Within HISS, A15 trivanadium silicide (space group Pm-3n, no. 223) is found to have a lowest zone-centre optic mode frequency (negative when imaginary) of 78.34 1/cm.
Within WC, Cd3HgS4 (space group P-43m) is found to have a ΔHf of -0.5 eV/atom.
Within DFT (LDA), tetragonal TaRu3Ge2 (space group P4/mmm, no. 123) (under uniaxial strain of -0.8% in the [001] direction) is found to have a mean density of states in a window of roughly ±0.2 eV centred on EF of 0.558 states/eV per atom.
trigonal ScInAlN3 (space group P3m1, no. 156) (ε_biax = +1% in the (0001) plane) was studied in WC, where its theoretical E_gap equals 1.6 eV.
monoclinic KRbSiF2Cl4 (space group Cm, no. 8) was studied in DFT (r2SCAN), where its volume per atom equals 24 Å³/atom.
Within HSE12, tetragonal MgCu (space group P4/mmm, no. 123) is found to have a theoretical E_gap of 0.0 eV.
Within sX-LDA, monoclinic BaHBrCl (space group Pm, no. 6) ((001) biaxial strain, ε∥ = +1%, ε⊥ = 0) is found to have a theoretical smallest direct gap of 5.664 eV.
Au2Te2Se (space group C2/m) was studied in hybrid DFT (HSE06), where its volume per atom equals 23 Å³/atom.
Within PET-OMat-S (machine-learned potential), InMnGaF6 (space group P312) (+3% biaxial strain in the (0001) plane, other dimensions held) is found to have a lowest zone-centre optic mode frequency (negative when imaginary) of 42.12 1/cm.
Within DFT (r2SCAN), tetragonal TiNiSi2 (space group P4/nmm, no. 129) is found to have a mean density of states in a window of roughly ±0.2 eV centred on EF of 0.691 states/eV per atom.
TiVPd2Si4 (space group P4/mmm) was studied in DFT (PBEsol), where its volume per atom equals 13 Å³/atom.
Within PET-MAD-S 1.6 (machine-learned potential), LiTaIrAl (space group F-43m) (+4.5% biaxial strain in the (001) plane, other dimensions held) is found to have a strain energy of 66.23 meV atom⁻¹ and an avg. in-plane stress (+ = tension) of 14.83 GPa.
Within mBEEF, hexagonal KBC (space group P-6m2, no. 187) is found to have a ΔHf of 0.2 eV/atom.
Within HSE06+D3(BJ), monoclinic Zr4P2Se3S (space group Pm, no. 6) (remark: doubtful) is found to have a mean density of states in a window of roughly ±0.2 eV centred on EF of 0.266 states/eV per atom.
TaNb3Pt (space group Cm) was studied in DFT (r2SCAN), where its volume per atom equals 17 Å³/atom.
tetragonal GaB2N2P (space group I-4m2, no. 119) was studied in vdW-DF2 (remark: without LO-TO splitting), where its highest phonon wavenumber at q = 0 (without LO–TO splitting) equals 883 1/cm.
Within hybrid DFT (HSE06), monoclinic Ag6AsPS8 (space group Pm, no. 6) (under uniaxial strain of -0.8% in the [100] direction) (remark: without LO-TO splitting) is found to have a highest phonon wavenumber at q = 0 (without LO–TO splitting) of 533 1/cm.
Within r2SCAN+D3(BJ), rhombohedral InGaS2 (space group R3m, no. 160) is found to have a density of 4.325 g cm⁻³, an average nearest-neighbour interatomic distance of 2.428 Å, an a of 3.719 Å, a unit-cell parameter c of 47.82 Å and an avg. NN distance at the S site (3 neighbors) of 2.428 Å.
monoclinic Mg4ZnSSeTe3 (space group Cm, no. 8) was studied in MACE-MPA-0 (machine-learned potential), where its volume per atom equals 30 Å³/atom.
YZrF6 (space group Fm-3m) (+1.5% uniaxial strain along [110]) was studied in hybrid DFT (HSE06), where its volume per atom equals 20 Å³/atom.
Within MACE-MPA-0 (machine-learned potential), monoclinic KNaSb2O4 (space group C2, no. 5) is found to have a ΔHf of -1.6 eV/atom.
monoclinic Cu2ZnAl2Se5 (space group Cm, no. 8) was studied in DFT (PBEsol), where its effective mass of electrons equals 0.10 m_e.
tetragonal MoRuSi (space group I4mm, no. 107) was studied in DFT (r2SCAN), where its a equals 2.874 Å, its unit-cell parameter c equals 9.796 Å, its density equals 9.239 g cm⁻³ and its average nearest-neighbour interatomic distance equals 2.513 Å.
rhombohedral InGa3AlN5 (space group R3m, no. 160) was studied in DFT (PBEsol) (remark: without LO-TO splitting), where its highest phonon wavenumber at q = 0 (without LO–TO splitting) equals 763 1/cm.